First-principles data

rutile SnO$_2$, silver dopant on a tin site, charge 0, spin 1/2, about C2h symmetry, nucleus: Sn with 6 O at 2.06 to 2.07 Å, 5.73 Å from the atom with the most spin, mean of 4 alike by HSE06 (remark: the isotropic part lacks core polarization) => a$_{iso}$(¹¹⁹Sn) 9.76 MHz, anisotropic ¹¹⁹Sn hyperfine coupling constant b (A∥ = a + 2b) -0.14 MHz